Calculated properties

Compound; Symmetry; System; Method; Average DOS within approximately ±0.2 eV of the Fermi level [states/eV per atom]
Si4 Ti1 Zr1 (0 1 0) surface; Amm2, no. 38; film thickness 7.2 Å; optB88-vdW; 0.656